crystal  space group  case  functional  remark  Si-29 contact hyperfine constant [MHz]  ²⁹Si dipolar hyperfine coupling T (A∥ = a_iso + 2T) [MHz]
silicon (Si)  -  interstitial Fe atom, charge +1, spin 3/2, about C3v symmetry, nucleus: Si with 4 Si at 2.33 to 2.39 Å and 1 Fe at 2.47 Å, 2.47 Å from the atom with the most spin  PBEsol on HSE06 geometries  the isotropic part lacks core polarization  1.25  1.14
sinoite (disilicon dinitride oxide)  -  Sn substituting for Si, charge -1, spin 1/2, about C1 symmetry, nucleus: Si with 1 O at 1.64 Å and 3 N at 1.66 to 1.72 Å, 3.09 Å from the atom with the most spin  PBEsol on HSE06 geometries  this charge is never the stable one; the isotropic part lacks core polarization  4.79  -0.94
4H-silicon carbide  -  As–vacancy complex (As_Si–Va_C), 4H polytype, charge +2, spin 1/2, on the hexagonal site of C and the hexagonal site of Si, about C3v symmetry, nucleus: Si with 4 C at 1.87 to 1.90 Å, 3.15 Å from the atom with the most spin, mean of 3 alike  DFT-HSE06  the isotropic part lacks core polarization  -10.8  -1.93
beta-Si3N4  P63/m  B on Si's site next to interstitial H, charge -1, spin 1/2, about C1 symmetry, nucleus: Si with 4 N at 1.73 to 1.76 Å, 2.57 Å from the atom with the most spin  DD-PBE0 on HSE06 geometries  this charge is never the stable one; the isotropic part lacks core polarization  -3.11  -0.40
alpha-quartz silica  -  As–vacancy complex (As_Si–Va_O), charge 0, spin 1/2, about C1 symmetry, nucleus: Si with 3 O at 1.62 to 1.63 Å, with the most spin  PBEsol on HSE06 geometries  the isotropic part lacks core polarization  -955  -43.6